tetragonal Ta2B(101)/monoclinic SrNb2O6(010) interface / r2SCAN+rVV10 / shortest interfacial contact distance 1.96 Å / interface dipole 0.217 eV
MoSi2-type OsAl2 / r²SCAN / bulk elastic modulus 206 GPa
cubic Na2O(111)/trigonal SrSb2O6(11-20) interface / r2SCAN+rVV10 / work of separation W_sep 1.47 J/m² / shortest interfacial contact distance 1.94 Å / interface dipole -3.45 eV
P6422 TaSi2(0001) on I4/mmm ZrH2(101), fit 2 / r2SCAN+rVV10 / work of separation W_sep 2.76 J/m² / shortest interfacial contact distance 1.94 Å / work function difference (TaSi2 minus ZrH2) 0.493 eV
Mo(110) on a MgO(001) (rock salt type) substrate / r2SCAN+rVV10 / vertical distance across the interface 2.60 Å
Sc2TaPd9 (P4/mmm) / r²SCAN / ΔEf -0.77 eV atom⁻¹
P42/mnm SnO2(100) on C2/m Na5NpO6(010) / r2SCAN+rVV10 with HSE06 band edges / VBO (SnO2 − Na5NpO6) 0.326 eV / CBO (SnO2 − Na5NpO6) 0.238 eV
hexagonal NiAs(10-10)/cubic Ta(110) interface / r2SCAN+rVV10 / work of separation W_sep 3.43 J/m² / shortest interfacial contact distance 2.56 Å / work function difference (NiAs minus Ta) 0.00909 eV